We ran PBEsol on M'-LuO4Ta (No. 13) (+1.2% biaxial strain in the (100) plane) (remark: without LO-TO splitting) and found that its highest zone-center phonon frequency is 804 cm-1.